Calculated properties

transition-state theory on optB88-vdW//r²SCAN+rVV10 gives the reaction O-H* + SiMe2(C2H4CF3)(NMe2) → O-SiMe2(C2H4CF3)* + HNMe2 (SiMe2(C2H4CF3)(NMe2) = (dimethylamino)dimethyl(3,3,3-trifluoropropyl)silane) on a-SiO2 slab with 4.1 surface OH per nm² (1.45 nm² cell, gas at 10 Pa) (remark: r2SCAN+rVV10 missed its lab check on sticking probabilities; one patch of a glass that a learned potential made; the saddle may be that of another motion; the slab has a lower form) a log10(r_net / s⁻¹) per site at 150 °C, competing reactions neglected of 3.2, a log10(r_net / s⁻¹) per site at 250 °C, competing reactions neglected of 2.3, a log10(r_net / s⁻¹) per site at 350 °C, competing reactions neglected of 1.4 and a log10(r_net / s⁻¹) per site at 450 °C, competing reactions neglected of 0.7.